Calculations on aragonite CaCO3 in Pnma with DFT (r2SCAN) yield a density of 2.97 g/cm³, an energy above competing phases of -223 meV/atom and a cohesive energy of 6.08 eV/atom. In experiments on it, the density is 2.95 g/cm³ (aragonite, specific gravity). In experiments on CaCO3 (R-3c), the cohesive energy is 2849.3 kJ/mol (298.15 K, enthalpy of atomisation at 298 K).
With DFT (r2SCAN), we obtain for C8 Hf2 Lu4 Si1 Ta4 in P2/m a density of 11.78 g/cm³, a cohesive energy of 7.43 eV/atom and a states at Fermi level of 0.37 per eV per atom.
With r2SCAN+rVV10, we obtain for Sr4As2Te in I-42d a density of 4.74 g/cm³ and a cohesive energy of 3.92 eV/atom.
Calculations on Bi2 Te4 Tl1 in R-3m with r2SCAN+rVV10 yield a density of 7.92 g/cm³, an energy above competing phases of 56 meV/atom, a cohesive energy of 2.73 eV/atom and a states at Fermi level of 0.65 per eV per atom.
Calculations on Ca3 Mg3 O12 Te2 in Ia-3d with DFT (r2SCAN) yield a density of 4.24 g/cm³, an energy above competing phases of 11 meV/atom and a cohesive energy of 4.99 eV/atom.
Calculations on N5 Y6 in C2/m with r2SCAN+rVV10 yield a density of 5.65 g/cm³, an energy above competing phases of 10 meV/atom, a cohesive energy of 6.39 eV/atom and a states at Fermi level of 0.18 per eV per atom.
With DFT (r2SCAN), we obtain for Hg2Ta2O7 in Fd-3m a density of 10.09 g/cm³, an energy above competing phases of -23 meV/atom and a cohesive energy of 5.49 eV/atom.
Calculations on N2 Sc1 Ti2 in R-3m with DFT (r2SCAN) yield a density of 4.68 g/cm³, an energy above competing phases of 48 meV/atom, a cohesive energy of 6.29 eV/atom and a states at Fermi level of 0.55 per eV per atom.
With DFT (r2SCAN), we obtain for Ni2 Pt3 in P4/m a density of 17.12 g/cm³, an energy above competing phases of 37 meV/atom, a cohesive energy of 5.37 eV/atom and a states at Fermi level of 1.15 per eV per atom.
Calculations on Fe3AlTe2 in P63/mmc with DFT (r2SCAN) yield a density of 6.02 g/cm³, an energy above competing phases of 143 meV/atom, a cohesive energy of 3.80 eV/atom and a states at Fermi level of 0.65 per eV per atom.
With DFT (r2SCAN), we obtain for Rh4CdZnTe2 in I4/mmm a density of 8.70 g/cm³, an energy above competing phases of 105 meV/atom, a cohesive energy of 3.85 eV/atom and a states at Fermi level of 0.73 per eV per atom.
Calculations on Ga1 Rb1 Se3 in P21/c with r2SCAN+rVV10 yield a density of 4.30 g/cm³, an energy above competing phases of 29 meV/atom and a cohesive energy of 3.28 eV/atom.